Simulation summary

With RPBE, we obtain for host Zn-O bond close to the interface of an amorphous HfO<sub>2</sub> film on amorphous InGaZn<sub>4</sub>O<sub>7</sub> (0.2 Å into the amorphous HfO2 from interface 1, total charge 0, reaction: among the atoms of Zn-O + H2O, a step that breaks O-Hf and O-H and forms Ga-O, Zn-O, Zn-O, O-Hf and O-H) (remark: one path at one site in one model; a more direct path may be much lower; not checked against measurements) an energy of the transition state relative to the neutral site alone and H2O in the gas of 1.32 eV.

With r2SCAN+rVV10+SOC, we obtain for the Au adatom defect in free-standing monolayer MoTe<sub>2</sub> (2H phase) (remark: such values missed their lab check) a transition level above valence band (+1/0) of 0.00 eV, a transition level below conduction band (+1/0) of 1.04 eV, a transition level relative to the vacuum level (+1/0) of -4.95 eV, a transition level above valence band (0/-1) of 0.89 eV, a transition level below conduction band (0/-1) of 0.14 eV and a transition level relative to the vacuum level (0/-1) of -4.05 eV.

Calculations on the transition state of the gas-phase reaction CoCp(CO) + HOSiH2OSiH2OH → CoH(OSiH2OSiH2OH)Cp(CO) (singlet path; second reactant: a molecular model of a pair of neighbouring silanols; surface modeled: silica) with ωB97X-D3(BJ) yield a H-O distance (breaking bond) of 1.39 Å, a H-O Mayer bond order (breaking bond) of 0.26, a Co-H distance (forming bond) of 1.47 Å, a Co-H Mayer bond order (forming bond) of 0.61, a Co-O distance (forming bond) of 1.94 Å and a Co-O Mayer bond order (forming bond) of 0.55.

With DFT (r2SCAN), we obtain for H interstitial in amorphous Ga-Zn-O (Ga:Zn = 1:5) (charge -1, H coordinated by 2 Zn (1.60 Å, 1.74 Å), nearest-neighbour O of H at 2.69 Å) (remark: a learned potential made the glass; this method's wavenumbers just missed their lab check) a highest harmonic wavenumber of H of 1738 cm-1 and a Bader charge of H of -0.43 e.

Calculations on the boron–vacancy pair (V<sub>Ge</sub>–B<sub>Ge</sub>) in germanium-I (at the measured lattice, charge 0, spin 1/2, about Cs symmetry, nucleus: Ge with 4 Ge at 2.45 to 2.47 Å, 2.47 Å from the atom with the most spin, mean of 2 alike) with PBEsol on HSE06 geometries (remark: sensitive to the k-mesh) yield a net spin on the atom (in its Voronoi cell) of 0.040 electrons.

Calculations on the surface reaction AlH(CH<sub>3</sub>)<sub>2</sub>Cl_ads → AlH(CH<sub>3</sub>)Cl_ads + CH<sub>3</sub>_ads at the Al/Ir-terminated (110) surface of IrAl with rev-vdW-DF2 (remark: this method puts whole depositions too far uphill; a bond is so stretched that an adsorbate may be little more than its pieces) yield a reaction energy (each species adsorbed separately) of -0.34 eV.

Calculations on a regular Al-O bond near the interface of amorphous Al2O3 on amorphous InGa3Zn2O8 (0.8 Å into the amorphous Al2O3 from interface 2, total charge 0, reaction: Al-O + H2 → Al-H + H-O) with r2SCAN + transition-state theory with a kT/h prefactor (remark: one path at one site in one model; not checked against measurements) yield a log10 of the zero-point-corrected forward rate per second (at 125 °C) of 9.8 and a log10 of the zero-point-corrected forward rate per second (at 400 °C) of 11.3.

Calculations on dicobalt hexacarbonyl tert-butylacetylene adsorbed on bare AlN(10-10) (coverage 0.59 per nm², intact) with rev-vdW-DF2//r2SCAN+rVV10 (remark: not checked against measurements; at best metastable, as a reacted form is lower in r2SCAN+rVV10) yield an adsorption energy (negative if bound) of -5.06 eV.

With DFT (r2SCAN), we obtain for face-centered cubic lithium (remark: not checked against measurements) a share of the Fermi surface area (closed electron pockets) of 100 %.

With rev-vdW-DF2, we obtain for the band of the Si-H stretch of SiH bonded to three Si (the higher in wavenumber of 2 such; 3 modes per cell) at the reacting site after the step Si-H* + SiMe3(NMe2) → Si-SiMe3* + HNMe2 on hydrogen-terminated silicon (111) with one hydrogen atom on every surface atom (A<sub>cell</sub> = 1.2 nm²) (remark: the product may have lower forms) a mean length of the stretching bonds of 1.504 Å.

Calculations on the etch step SF6(g) → 3 F (each on 2 Ag) + SF3 (near the surface, with no covalent bond to it), where the SF3 is held as a cation (SF6 breaking its S-F bond) on clean Ag(111) slab (A = 1.15 nm² per surface cell) with transition-state theory on rev-vdW-DF2//r2SCAN+rVV10 (remark: not checked against measurements; a structure isn't fully relaxed) yield a log10 of the rate of crossing the barrier in s⁻¹ (from the gas at 1 Torr, per free site, 25 °C) of 4.4 and a log10 of the rate of crossing the barrier in s⁻¹ (from the gas at 1 Torr, per free site, 250 °C) of 4.4.

With r2SCAN+rVV10, we obtain for polar orthorhombic (Pca21) HfO<sub>2</sub> with Sm on 12.5% of the cation sites and compensating vacancies on 3.12% of the O sites (σ = 0, Hf<sub>28</sub>Sm<sub>4</sub>O<sub>62</sub> SQS (one configuration), lowest path found for P reversal of 32 f.u., no constraint on the path) (remark: not checked against measurements) a switching barrier of 48.8 meV per formula unit.

With rev-vdW-DF2, we obtain for BN_ads → B_ads + N_ads on TaSi<sub>2</sub>(10-12), Si-terminated (remark: this method missed its lab check) an activation barrier from the adsorbed reactant of 0.88 eV.

Calculations on a-InGaZnO<sub>4</sub>:Cl_i (site optimized at q = -1 to chloride, Cl bound to Zn neighbors at 2.30 Å, 2.51 Å and 2.68 Å, ε<sub>F</sub> at the CBM, Cl chemical potential from ½Cl<sub>2</sub>) with DFT (r2SCAN) (remark: a learned potential made the glass; not checked against measurements; one site in one model) yield a formation energy (charge -1) of -0.48 eV.

With scalar-relativistic PBE0, we obtain for an isolated pair of neutral Sc and Sr atoms (lowest electronic state found, head-on collision, by centre-of-mass energy) (remark: not checked against measurements) a distance of closest approach (at 1 eV) of 2.449 Å, a distance of closest approach (at 3 eV) of 2.057 Å, a distance of closest approach (at 10 eV) of 1.693 Å, a distance of closest approach (at 30 eV) of 1.393 Å, a distance of closest approach (at 100 eV) of 1.076 Å and a distance of closest approach (at 300 eV) of 0.816 Å.

Calculations on a free-standing (001) film of 6 cation layers cut from polar orthorhombic (Pca21) HfO2 (polar axis c, with 2 × (O replaced by 2 F) on each face per 26 Å² cell, faces named by its polarization as cut) with LDA on r2SCAN+rVV10 geometries (remark: not checked against measurements; the film left that phase as it relaxed, and what it became depends on the search) yield an excess energy per surface area (mean of both faces, relative to the crystal and free HF and H2O at 0 K) of -1.592 J/m², an energy relative to the bulk monoclinic (P21/c) phase and free HF and H2O at 0 K of -385.4 meV per cation and a vacuum level at the polarization's positive face minus that at its negative face of 0.00 eV.